DFT results

Ti-Bi compound Ti5Bi in P-62m
functional: r2SCAN+rVV10
volume: 18.2 Å3/atom

Y-Pd-Ga compound Y3Pd3Ga8 in Immm
functional: r²SCAN
volume: 18.1 Å3/atom

bismuth scandium oxide (BiSc2O2) in I4/mmm
functional: r2SCAN+rVV10
volume: 16.9 Å3/atom

KWSbO6 in Ima2
functional: r²SCAN
volume: 15.2 Å3/atom

calcium thorium vanadium oxide (CaThV2O8) in I-4m2
functional: HSE06
volume: 14.1 Å3/atom

molybdenum gallium aluminum carbide (Mo4GaAlC2) in P-6m2
functional: r²SCAN
volume: 13.2 Å3/atom

mercury indium telluride (HgIn2Te2) in P2_1/m
functional: r2SCAN+rVV10
volume: 30.1 Å3/atom

barium tungsten nitride (BaWN3) in C2/m
functional: r²SCAN
volume: 16.9 Å3/atom